First-principles data

Task: estimate the r²SCAN+rVV10 result for SiH(NMe2)3 adsorbed on Ru(0001), with a full layer of H in fcc hollows (molecularly adsorbed at 0.99 per nm²).
Answer: surface deformation energy 0.02 eV, deformation energy of the adsorbate 0.03 eV, interaction energy of adsorbate and substrate frozen in their adsorbed geometries -0.81 eV and nonlocal correlation contribution to the adsorption energy (dispersion) -0.66 eV

Q: What does r²SCAN+rVV10 give for SiH(NMe2)3 adsorbed on bare amorphous InGaZnO4 (molecularly adsorbed at 0.86 per nm²) (remark: one small patch, and a learned potential made the glass; at best metastable, as a reacted form is lower in r2SCAN+rVV10; a bond of the surface opens)?
A: The surface deformation energy is 2.64 eV, the deformation energy of the adsorbate is 3.38 eV, the interaction energy of adsorbate and substrate frozen in their adsorbed geometries is -8.85 eV and the nonlocal correlation contribution to the adsorption energy (dispersion) is -0.73 eV.

Task: estimate the r²SCAN+rVV10 result for H$_{2}$O adsorbed at the hydroxylated (001) surface of anatase TiO$_{2}$, with a terminal OH density of 4.7 nm⁻² (molecularly adsorbed at 0.78 per nm²) (remark: the real surface's reconstruction is left out).
Answer: surface deformation energy 0.15 eV, deformation energy of the adsorbate 0.02 eV, interaction energy of adsorbate and substrate frozen in their adsorbed geometries -0.88 eV, nonlocal correlation contribution to the adsorption energy (dispersion) -0.08 eV, adsorption ΔZPE 0.10 eV and highest harmonic wavenumber of the adsorbate 3852 cm-1

Task: estimate the r²SCAN+rVV10 result for B$_{2}$H$_{6}$ on bare, buckled-dimer Si$_{0.5}$Ge$_{0.5}$(100) with p(2×2) periodicity (molecularly adsorbed at 0.82 per nm²) (remark: one random arrangement of the alloy).
Answer: surface deformation energy 0.06 eV, deformation energy of the adsorbate 0.08 eV, interaction energy of adsorbate and substrate frozen in their adsorbed geometries -0.55 eV and nonlocal correlation contribution to the adsorption energy (dispersion) -0.19 eV

Task: estimate the r²SCAN+rVV10 result for Si(nPr)Cl3 adsorbed on β-Si3N4(0001) with 6.0 F and 6.0 NH per nm² (coverage 0.67 per nm², intact).
Answer: surface deformation energy 0.01 eV, deformation energy of the adsorbate 0.02 eV, interaction energy of adsorbate and substrate frozen in their adsorbed geometries -0.55 eV and nonlocal correlation contribution to the adsorption energy (dispersion) -0.37 eV

Task: estimate the r²SCAN+rVV10 result for iPrOH adsorbed on Ir(111), with a quarter layer of O in fcc hollows (2×2) (molecularly adsorbed at 0.98 per nm²).
Answer: surface deformation energy 0.07 eV, deformation energy of the adsorbate 0.08 eV, interaction energy of adsorbate and substrate frozen in their adsorbed geometries -1.38 eV and nonlocal correlation contribution to the adsorption energy (dispersion) -0.42 eV

Q: What does r²SCAN+rVV10 give for SiMe2(OMe)2 adsorbed on bare Cu(111) (molecularly adsorbed at 1.14 per nm²)?
A: The surface deformation energy is 0.06 eV, the deformation energy of the adsorbate is 0.20 eV, the interaction energy of adsorbate and substrate frozen in their adsorbed geometries is -1.09 eV and the nonlocal correlation contribution to the adsorption energy (dispersion) is -0.57 eV.

Q: What does r²SCAN+rVV10 give for B$_{2}$H$_{6}$/bixbyite-Y$_{2}$O$_{3}$(111) (clean surface) (molecularly adsorbed at 0.52 per nm²) (remark: at best metastable, as a reacted form is lower in r2SCAN+rVV10)?
A: The surface deformation energy is 0.03 eV, the deformation energy of the adsorbate is 0.04 eV, the interaction energy of adsorbate and substrate frozen in their adsorbed geometries is -0.74 eV and the nonlocal correlation contribution to the adsorption energy (dispersion) is -0.21 eV.

Task: estimate the r²SCAN+rVV10 result for TiCl$_{4}$ on a suspended single layer of MoS$_{2}$ (molecularly adsorbed at 0.72 per nm²).
Answer: surface deformation energy 0.00 eV, deformation energy of the adsorbate 0.00 eV, interaction energy of adsorbate and substrate frozen in their adsorbed geometries -0.41 eV, nonlocal correlation contribution to the adsorption energy (dispersion) -0.32 eV, adsorption ΔZPE 0.01 eV and highest harmonic wavenumber of the adsorbate 501 cm-1

Q: What does r²SCAN+rVV10 give for benzotriazole adsorbed on α-cristobalite SiO2(101) with 2.4 OSiMe3 and 2.4 OH per nm² (molecularly adsorbed at 0.61 per nm²) (remark: distant slab atoms move, so it may depend on the cell's size; one of several forms of this termination)?
A: The surface deformation energy is 0.27 eV, the deformation energy of the adsorbate is 0.02 eV, the interaction energy of adsorbate and substrate frozen in their adsorbed geometries is -1.33 eV and the nonlocal correlation contribution to the adsorption energy (dispersion) is -0.47 eV.

Task: estimate the r²SCAN+rVV10 result for hydroxylated monoclinic HfO$_{2}$(-111) with 2.3 terminal OH, 2.3 bridging OH and 2.3 H$_{2}$O per nm², with BF$_{3}$ adsorbed (molecularly adsorbed at 0.76 per nm²) (remark: a bond of the surface opens).
Answer: surface deformation energy 1.68 eV, deformation energy of the adsorbate 2.69 eV, interaction energy of adsorbate and substrate frozen in their adsorbed geometries -6.37 eV, nonlocal correlation contribution to the adsorption energy (dispersion) -0.24 eV, adsorption ΔZPE 0.03 eV and highest harmonic wavenumber of the adsorbate 1186 cm-1

Task: estimate the r²SCAN+rVV10 result for NH$_{2}$ adsorbed on Cl-terminated Ge(100)-(2×1) with one Cl per dimer atom (molecularly adsorbed at 0.78 per nm²) (remark: at best metastable, as a reacted form is lower in r2SCAN+rVV10; a bond of the surface opens).
Answer: surface deformation energy 2.07 eV, deformation energy of the adsorbate 0.01 eV, interaction energy of adsorbate and substrate frozen in their adsorbed geometries -3.70 eV, nonlocal correlation contribution to the adsorption energy (dispersion) -0.18 eV, adsorption ΔZPE 0.20 eV and highest harmonic wavenumber of the adsorbate 3528 cm-1

Task: estimate the r²SCAN+rVV10 result for HNMe2 adsorbed on hydroxylated β-Ga2O3(010), with 5.8 terminal OH and 5.8 bridging OH per nm² (molecularly adsorbed at 0.73 per nm²).
Answer: surface deformation energy 0.53 eV, deformation energy of the adsorbate 0.05 eV, interaction energy of adsorbate and substrate frozen in their adsorbed geometries -1.90 eV and nonlocal correlation contribution to the adsorption energy (dispersion) -0.36 eV

Q: What does r²SCAN+rVV10 give for SiH2(NEt2)2 adsorbed on fluorinated α-Al2O3(0001), with 15.3 bridging F per nm² (molecularly adsorbed at 0.73 per nm²)?
A: The surface deformation energy is 0.00 eV, the deformation energy of the adsorbate is 0.01 eV, the interaction energy of adsorbate and substrate frozen in their adsorbed geometries is -0.55 eV and the nonlocal correlation contribution to the adsorption energy (dispersion) is -0.46 eV.

Q: What does r²SCAN+rVV10 give for GeH$_{4}$ on clean Si(100)-p(2×2) with buckled dimers (molecularly adsorbed at 0.85 per nm²) (remark: at best metastable, as a reacted form is lower in r2SCAN+rVV10)?
A: The surface deformation energy is 0.09 eV, the deformation energy of the adsorbate is 0.14 eV, the interaction energy of adsorbate and substrate frozen in their adsorbed geometries is -0.71 eV, the nonlocal correlation contribution to the adsorption energy (dispersion) is -0.19 eV, the adsorption ΔZPE is 0.02 eV and the highest harmonic wavenumber of the adsorbate is 2216 cm-1.

Task: estimate the r²SCAN+rVV10 result for SF$_{6}$ adsorbed on an isolated graphene sheet (molecularly adsorbed at 0.77 per nm²).
Answer: surface deformation energy 0.00 eV, deformation energy of the adsorbate 0.00 eV, interaction energy of adsorbate and substrate frozen in their adsorbed geometries -0.25 eV and nonlocal correlation contribution to the adsorption energy (dispersion) -0.18 eV

Task: estimate the r²SCAN+rVV10 result for the SO$_{2}$ adsorption complex on clean Rh(111) (molecularly adsorbed at 1.01 per nm²).
Answer: surface deformation energy 0.15 eV, deformation energy of the adsorbate 0.27 eV, interaction energy of adsorbate and substrate frozen in their adsorbed geometries -2.73 eV, nonlocal correlation contribution to the adsorption energy (dispersion) -0.31 eV, adsorption ΔZPE 0.05 eV and highest harmonic wavenumber of the adsorbate 1231 cm-1

Q: What does r²SCAN+rVV10 give for acetylacetone (enol) adsorbed on bare W(110) (coverage 0.88 per nm², intact)?
A: The surface deformation energy is 0.31 eV, the deformation energy of the adsorbate is 3.06 eV, the interaction energy of adsorbate and substrate frozen in their adsorbed geometries is -6.48 eV and the nonlocal correlation contribution to the adsorption energy (dispersion) is -0.80 eV.

Q: What does r²SCAN+rVV10 give for NH$_{3}$ adsorbed at the bare (10-10) facet of GaN (molecularly adsorbed at 1.01 per nm²)?
A: The surface deformation energy is 0.21 eV, the deformation energy of the adsorbate is 0.04 eV, the interaction energy of adsorbate and substrate frozen in their adsorbed geometries is -1.90 eV, the nonlocal correlation contribution to the adsorption energy (dispersion) is -0.15 eV, the adsorption ΔZPE is 0.12 eV and the highest harmonic wavenumber of the adsorbate is 3568 cm-1.

Q: What does r²SCAN+rVV10 give for acetic acid adsorbed on 4H-SiC(0001), with one H on each top Si atom (coverage 1.02 per nm², intact)?
A: The surface deformation energy is 0.00 eV, the deformation energy of the adsorbate is 0.00 eV, the interaction energy of adsorbate and substrate frozen in their adsorbed geometries is -0.23 eV and the nonlocal correlation contribution to the adsorption energy (dispersion) is -0.17 eV.

Task: estimate the r²SCAN+rVV10 result for Ru(EtCp)2 adsorbed on bare bixbyite In2O3(111) (molecularly adsorbed at 0.56 per nm²).
Answer: surface deformation energy 0.08 eV, deformation energy of the adsorbate 0.03 eV, interaction energy of adsorbate and substrate frozen in their adsorbed geometries -1.50 eV and nonlocal correlation contribution to the adsorption energy (dispersion) -0.67 eV

Q: What does r²SCAN+rVV10 give for Si$_{2}$Cl$_{6}$(ads) on bare cubic-phase TaN(100), distorted (molecularly adsorbed at 0.65 per nm²) (remark: partly dissociated, with a bond stretched by over 18%; the thin slab distorts; the surface is metastable, as it has a lower form)?
A: The surface deformation energy is 0.88 eV, the deformation energy of the adsorbate is 6.97 eV, the interaction energy of adsorbate and substrate frozen in their adsorbed geometries is -12.91 eV and the nonlocal correlation contribution to the adsorption energy (dispersion) is -1.01 eV.

Q: What does r²SCAN+rVV10 give for CO$_{2}$ on an unsupported h-BN monolayer (molecularly adsorbed at 0.74 per nm²)?
A: The surface deformation energy is 0.00 eV, the deformation energy of the adsorbate is 0.00 eV, the interaction energy of adsorbate and substrate frozen in their adsorbed geometries is -0.18 eV, the nonlocal correlation contribution to the adsorption energy (dispersion) is -0.11 eV, the adsorption ΔZPE is 0.01 eV and the highest harmonic wavenumber of the adsorbate is 2404 cm-1.

Q: What does r²SCAN+rVV10 give for the H$_{2}$S adsorption complex on clean Nb(110) (molecularly adsorbed at 0.81 per nm²) (remark: at best metastable, as a reacted form is lower in r2SCAN+rVV10)?
A: The surface deformation energy is 0.09 eV, the deformation energy of the adsorbate is 0.02 eV, the interaction energy of adsorbate and substrate frozen in their adsorbed geometries is -1.39 eV, the nonlocal correlation contribution to the adsorption energy (dispersion) is -0.21 eV, the adsorption ΔZPE is 0.09 eV and the highest harmonic wavenumber of the adsorbate is 2448 cm-1.

Q: What does r²SCAN+rVV10 give for HfF4 adsorbed on TiN(111), with a full layer of O in the places of the next N (coverage 1.08 per nm², intact) (remark: partly dissociated, with a bond stretched by over 18%; an idealized termination; at best metastable, as a reacted form is lower in r2SCAN+rVV10; a bond of the surface opens)?
A: The surface deformation energy is 2.08 eV, the deformation energy of the adsorbate is 3.08 eV, the interaction energy of adsorbate and substrate frozen in their adsorbed geometries is -6.28 eV, the nonlocal correlation contribution to the adsorption energy (dispersion) is -0.25 eV, the adsorption ΔZPE is 0.03 eV and the highest harmonic wavenumber of the adsorbate is 686 cm-1.

Task: estimate the r²SCAN+rVV10 result for RuO$_{4}$ precursor or reactant on a fluorinated hexagonal wurtzite ZnO(10-10) surface with 11.9 fluorine atoms per nm² (molecularly adsorbed at 0.75 per nm²) (remark: the surface is metastable, as it has a lower form).
Answer: surface deformation energy 0.49 eV, deformation energy of the adsorbate 0.09 eV, interaction energy of adsorbate and substrate frozen in their adsorbed geometries -1.31 eV, nonlocal correlation contribution to the adsorption energy (dispersion) -0.44 eV, adsorption ΔZPE 0.03 eV and highest harmonic wavenumber of the adsorbate 989 cm-1

Q: What does r²SCAN+rVV10 give for Cl2 adsorbed on hydroxylated monoclinic ZrO2(-111), with 4.5 bridging OH per nm² (coverage 0.75 per nm², intact) (remark: at best metastable, as a reacted form is lower in r2SCAN+rVV10; a bond of the surface opens)?
A: The surface deformation energy is 1.15 eV, the deformation energy of the adsorbate is 0.72 eV, the interaction energy of adsorbate and substrate frozen in their adsorbed geometries is -2.80 eV, the nonlocal correlation contribution to the adsorption energy (dispersion) is -0.26 eV, the adsorption ΔZPE is 0.03 eV and the highest harmonic wavenumber of the adsorbate is 369 cm-1.